DFT results

With PET-OMat-S (machine-learned potential), we obtain for half-Heusler ErNiSb (F-43m) a bulk elastic modulus of 93 GPa. With DFT-LDA, we obtain for rhombohedral PbZnSe2 (R-3m) (at 1.5 GPa) a calculated VBM–CBM gap of 0.0 eV.